CsKBe2Br6 [Cm], -0.75% biaxial strain in the (100) plane / HSE / theoretical band gap: 5.6 eV
Ga3PO7 [R3m] / HSE / theoretical band gap: 5.5 eV
Ti-Mo-Ru-Co compound TiMoRu$_3$Co$_3$ [No. 115] / HSE / theoretical band gap: 0.0 eV
Cu2GeSe3 [P31m] / HSE12s / theoretical band gap: 0.0 eV [experiment: Cu2GeSe3 (monoclinic): band gap = 0.78 eV]